DFT results

At the hybrid DFT (HSE06) level, beryllium incorporated on the carbon sublattice in 4H-SiC (4H polytype, charge +1, spin 3/2, on the quasi-cubic site of C, about C3v symmetry, nucleus: Si with 4 C at 1.87 to 1.90 Å, 4.76 Å from the atom with the most spin, mean of 3 alike) (remark: this charge is never the stable one; the isotropic part lacks core polarization) shows a ²⁹Si A-tensor principal component of least magnitude of -3.77 MHz, a ²⁹Si principal hyperfine coupling constant (intermediate in magnitude) of -3.88 MHz and a ²⁹Si principal hyperfine coupling constant of largest magnitude of -7.19 MHz.

At the r2SCAN+rVV10 level, niobium (110) surface, bare before adsorption, with 6.5 × 10¹⁴ Br atoms/cm² adsorbed (surface area of 0.92 nm² per cell) shows a Q_Bader (mean) of added Br bound to 3 Nb of -0.64 e and a mean Br-Nb bond length for added Br bonded to 3 Nb of 2.720 Å.

According to HSEsol, the silicon-gallium pair (Si_Ge–Ga_Ge) in rutile GeO2 in P4_2/mnm (global-minimum configuration found for each charge state) (remark: not checked against measurements) has a V_rel (q = 0) of -0.9 Å3.

At the r2SCAN+rVV10 level, the band of the antisymmetric C-H stretch of CH3 bonded to N (the higher in wavenumber of 2 such; one mode per cell) at the reacting site after the step O-HfCl3* + MeNH2 → O-HfCl2(NHMe)* + HCl (earlier: HfCl4 binds at O-H and loses Cl as HCl) on α-cristobalite SiO2(101) surface with 4.9 single silanol groups per nm² (in-plane cell area of 1.6 nm²) (remark: such values missed their lab check in r2SCAN+rVV10; the product may have lower forms) shows a wave number (harmonic) of 3110 1/cm, a ν_anh (Morse estimate) of 2983 1/cm and an ω_harm (D in place of H) of 2302 1/cm.

According to LAK on r2SCAN geometries, an O atom (bonded to 1 In and 2 Ga at 1.84 to 2.07 Å) in amorphous 2:3:1 indium-gallium-zinc oxide (sample 7, generated by quenching, no defect introduced) (remark: such values missed their lab check; a learned potential made the glass) has a nuclear quadrupole coupling constant C_Q of ¹⁷O of 5.30 MHz.

At the RPBE level, the Si-terminated fluorite CoSi2(111) / 3 atomic planes of Ta-terminated rock-salt TaN(111) / Si-terminated fluorite CoSi2(111) junction (listed from the bottom up, matched at 9:13:9 surface cells, strained by up to 0.4%, each crystal's close-packed rows turned from the last one's by 14° then 14°, the two leads aligned) (remark: the same calculation in r2SCAN missed its lab check; an idealized interface) shows a work of adhesion at the bottom CoSi2/TaN interface of 3.35 J m⁻².

At the DFT (r2SCAN) level, interfacial C at coincident Ru(0001)/TiN(001) (one impurity atom per 1.01 nm², near-coincidence match of 16:11 surface cells, in-plane rotation 4.3°, misfit accommodated by straining TiN 3.1% and -0.2%) (remark: this method missed its lab check; an idealized interface, with no sites tried inside the TiN) shows a solute-induced change in the work of separation per solute atom in the Rice-Wang model, solute on the TiN side after fracture (negative = embrittling) of 1.57 eV and a change in work of separation per unit area, solute on the TiN fracture surface of 0.25 J m⁻².

According to HSE06 on r2SCAN geometries, an O atom (bonded to 4 In; 3.55 Å from the defect) at an O vacancy with one H 4.2 Å away (charge -1; as H on metal; the missing O was bonded to 2 In and 1 Zn; the metals nearest to the vacant site are In at 1.6 Å, In at 1.8 Å, Zn at 2.2 Å, Zn at 2.6 Å and In at 3.4 Å) in low-density a-InGaZnO4 (ρ = 5.24 g/cm³) (remark: such values missed their lab check; a learned potential made the glass; metals trap two of the electrons, and in HSE06 such forms are almost never as stable as charge +1) has a nuclear quadrupole coupling constant C_Q of ¹⁷O of 2.64 MHz.